Q: What does LDA give for the Cd1 Cl2 F2 Rb2 (100) surface (I4/mmm) (9.1 Å thick layer) (remark: doubtful: it includes the strain energy of another functional's geometry)?
A: The surface formation energy is 0.41 J/m².

Task: estimate the WC result for the Al1 Fe1 La2 O6 (100) surface (I4/m) (8.1 Å thick layer) (remark: not the ground state; doubtful: it includes the strain energy of another functional's geometry).
Answer: surface formation energy 1.25 J/m²

Q: What does SCAN give for the Hg1 Mg1 Te2 (11-20) surface (P3m1) (4.6 Å thick layer) (remark: doubtful: it includes the strain energy of another functional's geometry)?
A: The surface formation energy is 0.21 J/m².

Q: What does HSE06 give for the Ca1 Pd2 Sb1 (001) surface (Pnma) (9.1 Å thick layer) (remark: doubtful: it includes the strain energy of another functional's geometry)?
A: The surface formation energy is 1.05 J/m².